Computed values

formula	symmetry	system	theory	remark	result
tetragonal La-Au-Al compound La$_2$Au$_2$Al	#127	neutral aluminum-site vacancy (VAl), 30 atoms per supercell, pure elements as reference	r2SCAN+SOC	doubtful: it includes the strain energy of another functional's geometry	ΔE$_f$ 1.18 eV
Sr2AsPF2	Pm	-	PET-MAD-S 1.6 (machine-learned potential)	-	volume per atom 20.1 Å³ per atom
triclinic Ag$_2$Ga$_2$TeSe$_3$	#1	-	DFT (PBEsol)	-	volume per atom 25.2 Å³ per atom
LiRhS2	P-3m1	(10-10) surface, 9.3 Å film	SCAN	-	E$_{vac}$ − E$_{VBM}$ 5.43 eV
triclinic Ca-Au-Ag compound CaAu$_{10}$Ag$_2$	#2	magnesium on the silver site (MgAg), 1/4 substitution	HSE06 hybrid DFT	-	D(E) averaged from about 0.4 eV below to about 0.4 eV above E$_F$ 0.231 states/eV per atom
BaCa3Al8	P3m1	-	OFR2	-	D(E) averaged from about 0.4 eV below to about 0.4 eV above E$_F$ 0.486 states/eV per atom
hexagonal indium aluminum telluride InAl$_3$Te$_4$	#186	-	N12	-	calculated maximum bandgap in the neighbourhood of the Fermi energy 0.860 eV; calculated HOMO-LUMO energy gap ΔE$_{HL}$ 0.860 eV
CuBiHfS4	Imma	Zr substituting for Hf, 1 in 4	AM05	-	calculated maximum bandgap in the neighbourhood of the Fermi energy 0.347 eV; calculated HOMO-LUMO energy gap ΔE$_{HL}$ 0.347 eV